First-principles data

Formula  Case  Functional  Remark  Ge IAO charge (ground state) [e]
pseudomorphic Si0.5Ge0.5/Si(001)  Ge atom (bonded to 1 Si at 2.40 Å and 2 Ge at 2.44 to 2.58 Å; 2.1 Å from the defect's centre; 6.4 Å into the Si0.5Ge0.5 from the interface) at a Si vacancy (charge 0; 4.9 Å into the Si0.5Ge0.5 from the interface) in a stack  HSE06  one small model of the interface  -0.05
HfO2/SiO2 on Si0.75Ge0.25(001) strained to Si  Ge atom (bonded to 2 Si at 2.33 to 2.35 Å, 1 Ge at 2.42 Å and 1 Sb at 2.60 Å; bonded to the added Sb; 1.9 Å into the Si0.75Ge0.25 from the Si0.75Ge0.25/SiO2 interface at the channel's lower face) at a Si dangling bond (backed by two Ge and one Si) with Sb in place of the Si (charge 0; 0.2 Å into the Si0.75Ge0.25 from the Si0.75Ge0.25/SiO2 interface at the channel's lower face) in a stack  HSE06  one small model of the interface; the alloy is an ordered stand-in  -0.17
HfO2-on-germanium system with (001) substrate orientation  Ge atom (bonded to 3 Ge at 2.51 to 2.61 Å; 0.0 Å from the defect's centre; 0.2 Å into the Ge from the interface) at a Ge dangling bond (backed by three Ge) (charge -1; 0.2 Å into the Ge from the interface) in a stack  HSE06  one small model of the interface  -0.16